Computed values

## TaMo10 (space group C2/m), (100) surface, 16.8 Å film
vdW-DF-C09 results
remark: doubtful: the cell may not be fully relaxed
work function: 3.43 eV

## hexagonal Fe3As (space group P63/mmc), (10-10) surface plane, thickness t = 13.0 Å
mBEEF results
work function: 4.55 eV